Calculated properties

[r2SCAN+rVV10 shifted to the HSE06 gap] K₂CeBiSe₄ in P2/m: computed onset above band gap = 1.62 eV, onset of direct absorption at 10 per μm = 4.53 eV, direct absorption at 589 nm = 0.00 per μm, efficiency of an ideal solar cell 0.5 μm thick by direct absorption = 3.9 %
[r2SCAN+U] MgFeCr₄O₈ in Cm: site moments (Fe) = -3.31 μB
[DFT (r2SCAN)] Y₃Mg₂RhIr₂Sn in Amm2: shear modulus = 35.8 GPa, Young's modulus = 96.1 GPa, Poisson ratio = 0.34, density = 8.19 g/cm³, hydrostatic bulk modulus = 102 GPa, universal anisotropy index = 0.43
[DFT (r2SCAN)] NbCu₃Zn₂ in P4/mmm: field gradient Vzz (Nb) = 3.60 ×10²¹ V/m², field gradient's asymmetry (Nb) = 0.00, quadrupole coupling size (Nb) = 27.9 MHz, highest NQR line (Nb) = 4.64 MHz, field gradient Vzz (Zn) = -0.40 ×10²¹ V/m², field gradient's asymmetry (Zn) = 0.00
[DFT (r2SCAN)] CoGaAl2 in Cmcm: formation energy = -0.23 eV per atom
[DFT (r2SCAN)] LaRh2GeSb in P4/nmm: shear modulus = 45.1 GPa, Young's modulus = 121 GPa, Poisson ratio = 0.35, density = 8.88 g/cm³, hydrostatic bulk modulus = 132 GPa, universal anisotropy index = 0.55
[DFT (r2SCAN)] CuScSnTe₂Se in Cmcm: mean Bader basin volume (Cu) = 14.6 Å³, mean Bader basin volume (Sc) = 11.5 Å³, mean Bader basin volume (Sn) = 24.2 Å³, mean Bader basin volume (Te) = 35.6 Å³, mean Bader basin volume (Se) = 27.5 Å³
[hybrid DFT (HSE06)] GaCrF₅ in Immm: computed band gap = 3.66 eV
[DFT (r2SCAN)] BaSrMg₂ in Fm-3m: elastic constant (C11) = 26.4 GPa, elastic constant (C12) = 14.7 GPa, elastic constant (C44) = 18.3 GPa
[DFT (r2SCAN)] Rb3GaF6 in P-1: elastic constant (C11) = 47.7 GPa, elastic constant (C12) = 32.8 GPa, elastic constant (C13) = 31.6 GPa, elastic constant (C22) = 45.9 GPa, elastic constant (C23) = 37.0 GPa, elastic constant (C33) = 55.5 GPa
[DFT (r2SCAN)] Ir3Ga7 in Im-3m: colour CIELAB (L*) = 63, colour CIELAB (a*) = 7, colour CIELAB (b*) = -5, colour CIELAB (C*) = 9
[DFT (r2SCAN)] Sr₃CaIr₂O₉ in P2₁/c: log moment slope with log volume = 0.04, hydrostatic bulk modulus = 146 GPa
[DFT (r2SCAN)] CrH2 in I4/mmm: reflectance (450 nm) = 41 %, reflectance (550 nm) = 46 %, reflectance (633 nm) = 47 %, reflectance (650 nm) = 48 %
[DFT (r2SCAN)] AgGa₂O₂(PO₄) in C2/c: electrons per atom (filled shells, P 3p) = 1.1, band centre from the valence band top (filled shells, P 3p) = -6.28 eV, electrons per atom (filled shells, O 2p) = 5.0, band centre from the valence band top (filled shells, O 2p) = -3.51 eV
[r2SCAN+U] FeInF₆ in P-31c: electron mass (in the ab plane) = 42 m_e
[DFT (r2SCAN)] EuMnOTe₂ in C2/m: resistivity times mean free path along worst axis = 44.5 ×10⁻¹⁶ Ω m², spin polarisation of current = 25 %